Computed values

Cmcm YSi(111) on R-3m AgInO2(01-12) by r2SCAN+rVV10 with HSE06 band edges (remark: this method failed a lab check: a barrier's change between two metals on one substrate) → electron barrier height -0.372 eV, hole barrier height 1.99 eV
MoTe2 monolayer contacted by Pd(110) by r2SCAN+rVV10 with HSE06 band edges (remark: this method failed a lab check: a barrier's change between two contacts, against spectra) → electron barrier height 0.838 eV, hole barrier height 0.538 eV
Fm-3m ZrB12(110) on F-43m ScPtSb(110) by r2SCAN+rVV10 with HSE06 band edges (remark: this method failed a lab check: a barrier's change between two metals on one substrate) → electron barrier height 0.903 eV, hole barrier height -0.126 eV
Si(111)–MoSi2 interface by r2SCAN with HSE06 band edges (remark: this method failed a lab check: a barrier's change on adding atoms) → electron barrier height 0.567 eV, hole barrier height 0.552 eV [measured: MoSi2 on Si: Schottky barrier for electrons = 570 meV (n-type Si), Schottky barrier for holes = 0.55 eV (p-type)]
GeSe monolayer contacted by TiTe2 by r2SCAN+rVV10 with HSE06 band edges (remark: this method failed a lab check: a barrier's change between two contacts, against spectra) → electron barrier height 1.60 eV, hole barrier height 0.268 eV
Cmcm NiB(010) on P63mc CdS(10-10) by r2SCAN+rVV10 with HSE06 band edges (remark: this method failed a lab check: a barrier's change between two metals on one substrate) → electron barrier height 0.618 eV, hole barrier height 1.57 eV
Si2CN4(100) covered by Cu(110) by r2SCAN+rVV10 with HSE06 band edges (remark: this method failed a lab check: a barrier's change between two metals on one substrate) → electron barrier height 3.03 eV, hole barrier height 2.74 eV
YCuO2(11-20) covered by ScAl3(110) by r2SCAN+rVV10 with HSE06 band edges (remark: this method failed a lab check: a barrier's change between two metals on one substrate) → electron barrier height 0.972 eV, hole barrier height 2.96 eV
amorphous Si0.7Y0.3O1.85 on 4H-SiC by r2SCAN with hybrid band edges (remark: a learned potential made the glass; this method failed a lab check: barrier for electrons) → conduction band offset of Si0.7Y0.3O1.85 with respect to 4H-SiC 1.96 eV
HfS3(001) covered by Ti9Se2(100) by r2SCAN+rVV10 with HSE06 band edges (remark: this method failed a lab check: a barrier's change between two metals on one substrate) → electron barrier height 0.0771 eV, hole barrier height 1.86 eV
SrMg2Sb2(0001) covered by TiAl(110) by r2SCAN+rVV10 with HSE06 band edges (remark: this method failed a lab check: a barrier's change between two metals on one substrate) → electron barrier height 0.530 eV, hole barrier height 0.765 eV
Pnma NiSi(001) on Fm-3m CaO(100) by r2SCAN+rVV10 with HSE06 band edges (remark: this method failed a lab check: a barrier's change between two metals on one substrate) → electron barrier height 0.773 eV, hole barrier height 4.54 eV
Cu2HgGeS4(001) covered by NiSi2(110) by r2SCAN+rVV10 with HSE06 band edges (remark: this method failed a lab check: a barrier's change between two metals on one substrate) → electron barrier height 0.324 eV, hole barrier height 0.759 eV
InAlAs2(001)–Ho interface by r2SCAN with HSE06 band edges (remark: this method failed a lab check: a barrier's change between two contacts on one III–V crystal; this method failed a lab check: a barrier's change between two nitrides or other such compounds on Si or Ge; 4f levels left out) → electron barrier height 0.284 eV, hole barrier height 1.08 eV
film of amorphous Ga0.7Hf0.3O1.65 on 4H-SiC by r2SCAN with hybrid band edges (remark: a learned potential made the glass; this method failed a lab check: barrier for electrons) → conduction band offset of Ga0.7Hf0.3O1.65 with respect to 4H-SiC -0.0850 eV
CaMoO4(001) covered by Ta5N6(10-10) by r2SCAN+rVV10 with HSE06 band edges (remark: this method failed a lab check: a barrier's change between two metals on one substrate) → electron barrier height 0.692 eV, hole barrier height 4.13 eV
GaSe monolayer contacted by Au(110) by r2SCAN+rVV10 with HSE06 band edges (remark: this method failed a lab check: a barrier's change between two contacts, against spectra) → electron barrier height 0.809 eV, hole barrier height 2.18 eV
Bi2O3(010) covered by Pt(111) by r2SCAN+rVV10 with HSE06 band edges (remark: this method failed a lab check: a barrier's change between two metals on one substrate) → electron barrier height 1.34 eV, hole barrier height 1.72 eV
P-6m2 MoP(10-11) on P4mm PbTiO3(100) by r2SCAN+rVV10 with HSE06 band edges (remark: this method failed a lab check: a barrier's change between two metals on one substrate) → electron barrier height 0.667 eV, hole barrier height 2.19 eV
InGaP2(110)–K interface by r2SCAN with HSE06 band edges (remark: this method failed a lab check: a barrier's change between two contacts on one III–V crystal; this method failed a lab check: a barrier's change between two nitrides or other such compounds on Si or Ge) → electron barrier height 0.889 eV, hole barrier height 0.844 eV
film of amorphous Si0.9Ca0.1O1.9 on GaN by r2SCAN with hybrid band edges (remark: a learned potential made the glass; this method failed a lab check: barrier for electrons) → conduction band offset of Si0.9Ca0.1O1.9 with respect to GaN 3.31 eV
AlAs(100) covered by Al(100), fit 2 by r2SCAN+rVV10 with HSE06 band edges (remark: this method failed a lab check: a barrier's change between two metals on one substrate) → electron barrier height 0.938 eV, hole barrier height 1.04 eV [measured: Al on AlAs: Schottky barrier for electrons = 0.97 eV (single crystal, film, (100) face, MBE (3x1) surface), Schottky barrier for holes = 1.11 eV (single crystal, film, (100) face, MBE (3x2) surface)]
Cr(110) in contact with HfO2(110) (polar orthorhombic hafnia structure) by r2SCAN+rVV10 with HSE06 band edges → electron barrier height 1.86 eV
Fm-3m Co(110) on Fm-3m Rb2TeCl6(100), fit 3 by r2SCAN+rVV10 with HSE06 band edges (remark: this method failed a lab check: a barrier's change between two metals on one substrate) → electron barrier height 1.24 eV, hole barrier height 1.84 eV